DFT results

PET-OMAD-S (machine-learned potential) gives AlCa<sub>2</sub>Ga<sub>3</sub>La<sub>2</sub>Si<sub>4</sub> (Cm) a mean atomic volume of 21.7 A^3/atom.
DFT (r2SCAN) gives Al<sub>3</sub>C<sub>2</sub>GaO<sub>2</sub> (Fmm2) (+0.8% [010] uniaxial strain) a mean atomic volume of 11.5 A^3/atom.